Simulation summary

KNO2 [Cm]
functional: r²SCAN
second-order elastic constant C44: 8.4 GPa
second-order elastic constant C55: 11.2 GPa
second-order elastic constant C66: 2.9 GPa
second-order elastic constant C15: 8.6 GPa
second-order elastic constant C25: -5.4 GPa
second-order elastic constant C35: 0.7 GPa

PbC12N4H10Br2 [P-1]
functional: r2SCAN+rVV10
second-order elastic constant C24: -21.7 GPa
second-order elastic constant C25: 8.6 GPa
second-order elastic constant C26: -2.5 GPa
second-order elastic constant C34: -9.9 GPa
second-order elastic constant C35: 3.7 GPa
second-order elastic constant C36: -4.6 GPa

Y2CoPtSi4 [Amm2]
functional: r²SCAN
second-order elastic constant C44: 69.3 GPa
second-order elastic constant C55: 70.7 GPa
second-order elastic constant C66: 56.5 GPa

Zr2ZnN [P6_3/mmc]
functional: r²SCAN
second-order elastic constant C11: 274 GPa
second-order elastic constant C12: 83.4 GPa
second-order elastic constant C13: 74.9 GPa
second-order elastic constant C33: 226 GPa
second-order elastic constant C44: 67.5 GPa

MgHfNi4 [F-43m]
functional: r²SCAN
second-order elastic constant C11: 252 GPa
second-order elastic constant C12: 133 GPa
second-order elastic constant C44: 95.8 GPa

La3CuGa10 [Pmmm]
functional: r²SCAN
second-order elastic constant C11: 150 GPa
second-order elastic constant C12: 46.5 GPa
second-order elastic constant C13: 43.4 GPa
second-order elastic constant C22: 111 GPa
second-order elastic constant C23: 44.7 GPa
second-order elastic constant C33: 175 GPa

NdPd2As2 [I4/mmm]
functional: r²SCAN
second-order elastic constant C11: 169 GPa
second-order elastic constant C12: 69.3 GPa
second-order elastic constant C13: 102 GPa
second-order elastic constant C33: 160 GPa
second-order elastic constant C44: 47.9 GPa
second-order elastic constant C66: 29.9 GPa

C14H7N4O12Rb [P-1]
functional: r2SCAN+rVV10
second-order elastic constant C45: -0.6 GPa
second-order elastic constant C46: -0.9 GPa
second-order elastic constant C56: 1.5 GPa

C14H9Cl2N [P-1]
functional: r2SCAN+rVV10
second-order elastic constant C45: 1.4 GPa
second-order elastic constant C46: -1.4 GPa
second-order elastic constant C56: 1.5 GPa

Ca4GaSnN2 [Amm2]
functional: r²SCAN
second-order elastic constant C11: 124 GPa
second-order elastic constant C12: 26.1 GPa
second-order elastic constant C13: 34.6 GPa
second-order elastic constant C22: 116 GPa
second-order elastic constant C23: 24.4 GPa
second-order elastic constant C33: 81.0 GPa

La3In2Al4 [C2/m]
functional: r²SCAN
second-order elastic constant C44: 50.4 GPa
second-order elastic constant C55: 39.5 GPa
second-order elastic constant C66: 49.7 GPa
second-order elastic constant C15: -17.4 GPa
second-order elastic constant C25: -3.6 GPa
second-order elastic constant C35: -15.3 GPa

Rh7Pt3 [C2/m]
functional: r²SCAN
second-order elastic constant C44: 167 GPa
second-order elastic constant C55: 115 GPa
second-order elastic constant C66: 163 GPa
second-order elastic constant C15: 19.7 GPa
second-order elastic constant C25: 1.2 GPa
second-order elastic constant C35: -21.7 GPa

Y2Ir2ZnAl [Ibam]
functional: r²SCAN
second-order elastic constant C44: 49.7 GPa
second-order elastic constant C55: 33.3 GPa
second-order elastic constant C66: 48.8 GPa

C5H13KN2O9P2 [P-1]
functional: r2SCAN+rVV10
second-order elastic constant C45: 1.4 GPa
second-order elastic constant C46: -1.7 GPa
second-order elastic constant C56: -5.0 GPa

CoNi5As [P4/mmm]
functional: r²SCAN
second-order elastic constant C11: 256 GPa
second-order elastic constant C12: 150 GPa
second-order elastic constant C13: 163 GPa
second-order elastic constant C33: 244 GPa
second-order elastic constant C44: 106 GPa
second-order elastic constant C66: 111 GPa

C16H20NiO10 [P-1]
functional: r2SCAN+rVV10
second-order elastic constant C45: -1.9 GPa
second-order elastic constant C46: -0.8 GPa
second-order elastic constant C56: -1.8 GPa